Computed values

PBEsol gives an individual Ir adatom on Pt(111) at +1.5% (tensile) in-plane biaxial strain (remark: functionals disagree on its spin) an adatom–Pt bond length (shortest) at the most stable site of 2.40 angstrom, a Δz from the clean surface's topmost atom, at the most stable binding site of 1.53 angstrom, a net atomic charge from Bader analysis at the most stable site of 0.09 e, an absolute value of the Hirshfeld-projected spin moment on the adatom, most stable site of 0.00 μ_B and a hcp−fcc hollow-site energy difference of 0.282 eV.